First-principles data

[DD-r²SCANH] RbYIn2Br6 in #146: theoretical smallest direct gap = 5.358 eV